Simulation summary

When NbMo2Rh [Ama2] is calculated with DFT (r2SCAN), the mean atomic volume is 16 Å³/atom.
We ran HSE06+D3(BJ) on Bi3 Br4 S4 Sb1 [#1] (remark: without LO-TO splitting) and found that its highest optical phonon frequency at Γ is 333 cm^-1.
When Mo7 Nb1 [#229] is calculated with DFT (r2SCAN), the mean atomic volume is 16 Å³/atom.
When Al4Pt2GaSi [P-6m2] is calculated with DFT-PBEsol, the formation enthalpy is -0.4 eV per atom.
We ran PET-MAD-S 1.6+D3(BJ) (machine-learned potential) on Ag1 Al2 Cu1 Se4 [#121] and found that its mean atomic volume is 23 Å³/atom.
When HgPb3Se3Te [R3m] (at 2 GPa) is calculated with DFT (r2SCAN) (remark: without LO-TO splitting), the highest optical phonon frequency at Γ is 154 cm^-1.
We ran DFT-PBEsol on Ag2 Al1 F5 [#71] and found that its bulk modulus B$_{0}$ is 73 GPa.
When ordered FrRb$_{2}$I$_{2.5}$Br$_{0.5}$ [#12] is calculated with DFT (r2SCAN), the static dielectric constant ε$_{0}$ is 5.
We ran DFT-PBEsol on HfTi2SiC4 [P3m1] (+0.8% biaxial strain in the (0001) plane) (remark: without LO-TO splitting) and found that its highest optical phonon frequency at Γ is 799 cm^-1.
We ran r2SCAN+D4 on ordered Cd$_{0.4}$Zn$_{0.6}$S$_{0.4}$Se$_{0.6}$ [#44] and found that its mean atomic volume is 23 Å³/atom.
When Br1 Cl5 Na2 Th1 [#8] is calculated with r2SCAN+D3(BJ)-ATM, the mean atomic volume is 30 Å³/atom.
We ran DFT (r2SCAN) on MgSc2Se2Te2 [P1] and found that its formation enthalpy is -1.4 eV per atom.